At the PBE+D3(BJ) level, the (11-20) surface of Al<sub>2</sub>NP in P3m1, no. 156 (7.0 Å film) (remark: doubtful: it includes the strain energy of another functional's geometry) shows a surface energy of 0.68 J/m².
According to vdW-DF-C09, the (010) surface of tantalum pentoxide (Ta<sub>2</sub>O<sub>5</sub>) in Pmmn, no. 59 (13.0 Å film) (remark: doubtful: it includes the strain energy of another functional's geometry) has a surface energy of 1.02 J/m².